{"compound": "2H-WS2 (monolayer, free-standing), defect: NH2_S", "method": "dielectric-dependent range-separated hybrid r²SCAN", "remark": "such values missed their lab check", "(+/0) level relative to the valence band maximum [eV]": 1.44, "(+/0) level's depth below the conduction band minimum [eV]": 1.49, "absolute (+1/0) transition level (vacuum level = 0) [eV]": -4.99, "(0/-) level relative to the valence band maximum [eV]": 2.51, "(0/-) level's depth below the conduction band minimum [eV]": 0.42, "absolute (0/-1) transition level (vacuum level = 0) [eV]": -3.93}
{"compound": "arsenic atom replacing selenium in a free-standing InSe monolayer", "method": "dielectric-dependent range-separated hybrid r²SCAN", "remark": "such values missed their lab check", "(+/0) level relative to the valence band maximum [eV]": 0.41, "(+/0) level's depth below the conduction band minimum [eV]": 2.77, "absolute (+1/0) transition level (vacuum level = 0) [eV]": -6.54, "(0/-) level relative to the valence band maximum [eV]": 1.56, "(0/-) level's depth below the conduction band minimum [eV]": 1.61, "absolute (0/-1) transition level (vacuum level = 0) [eV]": -5.38}
{"compound": "α-As2Te3", "space_group": "C2/m", "system": "Sb on Te's site, on the 4i site with 3 As neighbours at a mean 2.82 Å", "method": "r²SCAN+rVV10 with HSE06 band edges", "remark": "spin-orbit coupling matters here, and is left out; a charge may not be stable; this method missed its lab check", "(+/-) level relative to the valence band maximum [eV]": 0.07, "(+/-) level's depth below the conduction band minimum [eV]": 0.69}
{"compound": "rhombohedral germanium monotelluride", "system": "point defect B_Ge", "method": "r²SCAN+rVV10 with HSE06 band edges", "remark": "spin-orbit coupling matters here, and is left out; this method missed its lab check", "(+/0) level relative to the valence band maximum [eV]": 0.35, "(+/0) level's depth below the conduction band minimum [eV]": 0.37}
{"compound": "CdI2-type hafnium disulphide", "system": "point defect Cl_i", "method": "r²SCAN+rVV10 with HSE06 band edges", "remark": "a lower state may be missing; the guest may have taken a host atom's site", "(+/-) level relative to the valence band maximum [eV]": 1.35, "(+/-) level's depth below the conduction band minimum [eV]": 0.51}
{"compound": "Si2CN4 (silicon carbodiimide nitride)", "space_group": "Aea2", "system": "point defect Al_i", "method": "DD-RSH-CAM", "remark": "a lower state may be missing; a charge may not be stable; this method missed its lab check", "(3+/2+) level relative to the valence band maximum [eV]": 3.04, "(3+/2+) level's depth below the conduction band minimum [eV]": 4.43, "(2+/+) level relative to the valence band maximum [eV]": 3.10, "(2+/+) level's depth below the conduction band minimum [eV]": 4.37}
{"compound": "zinc blende carborundum", "system": "point defect La_C", "method": "r²SCAN with HSE06 band edges", "remark": "not converged with the cell's size; less sure for a partly filled d or f shell; may be too deep; a charge may not be stable; only probably shallow; this method missed its lab check", "(+/0) level relative to the valence band maximum [eV]": 1.90, "(+/0) level's depth below the conduction band minimum [eV]": 0.32}
{"compound": "β-Si3N4", "space_group": "P63/m", "system": "interstitial Al", "method": "DFT-HSE06", "remark": "a lower state may be missing; a charge may not be stable; the host's gap may be too narrow; this method missed its lab check", "(3+/2+) level relative to the valence band maximum [eV]": 1.51, "(3+/2+) level's depth below the conduction band minimum [eV]": 4.26, "(2+/+) level relative to the valence band maximum [eV]": 1.60, "(2+/+) level's depth below the conduction band minimum [eV]": 4.16}
{"compound": "bixbyite indium sesquioxide", "system": "point defect Vac_In, In site in a shell of 6 O, mean radius 2.18 Å, charge states -2 and -3 with net moments of 1 μB and 0 μB respectively, the -2 state being metastable", "method": "DD-r²SCAN", "remark": "one charge is never the lowest (negative U)", "(2-/3-) level relative to the valence band maximum [eV]": 2.32, "(2-/3-) level's depth below the conduction band minimum [eV]": 1.20}
{"compound": "Si on S's site in free-standing monolayer 2H-MoS2", "method": "DFT-HSE06", "remark": "such values missed their lab check", "(2+/+) level relative to the valence band maximum [eV]": -0.44, "(2+/+) level's depth below the conduction band minimum [eV]": 2.66, "absolute (+2/+1) transition level (vacuum level = 0) [eV]": -6.82, "(+/0) level relative to the valence band maximum [eV]": -0.10, "(+/0) level's depth below the conduction band minimum [eV]": 2.32, "absolute (+1/0) transition level (vacuum level = 0) [eV]": -6.47}
{"compound": "α-Al2O3", "space_group": "R-3c", "system": "Cr on Al's site", "method": "r²SCAN with HSE06 band edges", "remark": "less sure for a partly filled d or f shell; a charge may not be stable; the host's gap may be too narrow; this method missed its lab check", "(-/2-) level relative to the valence band maximum [eV]": 7.85, "(-/2-) level's depth below the conduction band minimum [eV]": 0.26}
{"compound": "ruthenium atom replacing platinum in a free-standing 1T-PtSe2 monolayer", "method": "DFT-HSE06", "remark": "such values missed their lab check", "(+/0) level relative to the valence band maximum [eV]": -0.10, "(+/0) level's depth below the conduction band minimum [eV]": 2.08, "absolute (+1/0) transition level (vacuum level = 0) [eV]": -6.24, "(0/-) level relative to the valence band maximum [eV]": 0.96, "(0/-) level's depth below the conduction band minimum [eV]": 1.02, "absolute (0/-1) transition level (vacuum level = 0) [eV]": -5.17}
{"compound": "Hf_ad on free-standing ML 2H-MoSe2", "method": "r²SCAN+rVV10+SOC", "remark": "the same atoms are lower as another defect; such values missed their lab check", "(+/0) level relative to the valence band maximum [eV]": 0.73, "(+/0) level's depth below the conduction band minimum [eV]": 0.73, "absolute (+1/0) transition level (vacuum level = 0) [eV]": -4.75, "(0/-) level relative to the valence band maximum [eV]": 1.51, "(0/-) level's depth below the conduction band minimum [eV]": -0.04, "absolute (0/-1) transition level (vacuum level = 0) [eV]": -3.97}
{"compound": "baddeleyite-type hafnium dioxide", "system": "point defect S_O, O site in a shell of 3 Hf, mean radius 2.08 Å, charge states +6 and +5 with net moments of 0 μB and 1 μB respectively, the +5 state being metastable", "method": "DD-r²SCAN", "remark": "it has rearranged away from the named sites; the same atoms are lower as another defect; one charge is never the lowest (negative U); an unsure charge correction", "(6+/5+) level relative to the valence band maximum [eV]": 3.28, "(6+/5+) level's depth below the conduction band minimum [eV]": 3.30}
{"compound": "zinc blende gallium(III) arsenide", "system": "point defect Ca_Ga", "method": "DD-RSH-CAM", "remark": "a lower state may be missing; spin-orbit coupling matters here, and is left out; may be too deep; a less sure level; this method missed its lab check", "(+/0) level relative to the valence band maximum [eV]": 0.12, "(+/0) level's depth below the conduction band minimum [eV]": 1.45}
{"compound": "2H-aluminium nitride", "system": "point defect C_i, lowest-energy configuration for each charge state", "method": "DFT-r2SCAN", "remark": "not checked against measurements", "(2+/+) level relative to the valence band maximum [eV]": 1.52, "d(ET − EV)/dp, +2/+1 level [meV/GPa]": 4, "d(EC − ET)/dp, +2/+1 level [meV/GPa]": 38}